[r2SCAN meta-GGA] Ba8MgZn2 [C2/m]: site moments (Zn) = -0.03 μB
[r²SCAN with spin–orbit coupling] CrRu4Al3 [P4/mmm]: magnetic anisotropy constant = 1.12 MJ/m³, magnetic anisotropy energy = 0.74 meV per magnetic atom
[r2SCAN meta-GGA] MnRuAs6 [C2/m]: electrons per atom (filled shells, Mn 3d) = 5.5, band centre from the Fermi level (filled shells, Mn 3d) = -3.45 eV, electrons per atom (filled shells, Ru 4d) = 7.4, band centre from the Fermi level (filled shells, Ru 4d) = -2.47 eV, electrons per atom (filled shells, As 4s) = 1.7, band centre from the Fermi level (filled shells, As 4s) = -11.18 eV
[r²SCAN+rVV10] Co2TaTe2 [Pnma]: sizes of spin moments (with spin-orbit coupling, Co) = 1.15 μB